{"formula": "ordered Ga0.2Al0.8As", "sg": "#82", "case": "(100) surface, 9.0 Å film", "xc": "DFT-r2SCAN", "calculated direct gap Eg,dir [eV]": 0.713}
{"formula": "Al2As3In2P", "sg": "#8", "xc": "HSE06@PBE", "calculated direct gap Eg,dir [eV]": 1.608}